Q: What does PBEsol+D3(BJ) give for MgAl2SiO6 in P-3m1, trigonal (-3% (0001) biaxial strain)?
A: The volume is 9.4 Å³ per atom.

Task: estimate the DFT-LDA result for Y3TlZnP4 in P-43m, cubic.
Answer: hole mass (harmonic mean over directions) 0.837 m_e

Task: estimate the DFT (PBEsol) result for Hf2TiNbN4 in Cmmm, orthorhombic (-0.5% (001) biaxial strain).
Answer: longest distance from N to its first shell of neighbours 2.241 Å and strain normal to the (001) plane 0.369 %

Task: estimate the r2SCAN meta-GGA result for W2SeS6O3 in Cmmm (remark: doubtful: it includes the strain energy of another functional's geometry).
Answer: formation energy -0.31 eV per atom

Q: What does PBE+U give for Co2Bi2Cr2O9 in P21/c, monoclinic?
A: The formation energy is -1.66 eV per atom.

Q: What does DFT (PBEsol) give for Sr4ZrTi3O12 in Pmmm (+0.5% biaxial strain in the (010) plane) (remark: doubtful)?
A: The hole mass (harmonic mean over directions) is 1.216 m_e.

Q: What does r2SCAN meta-GGA give for TaN in P63mc, hexagonal?
A: The formation energy is -0.90 eV per atom.
Experimentally, TaN (phase not stated) has a formation enthalpy of -58.2 kcal/mol (298 K).

Task: estimate the PET-OMat-S (machine-learned potential) result for In5N2P3 in Cm, monoclinic (-1% (11-20) biaxial strain).
Answer: volume 21.8 Å³ per atom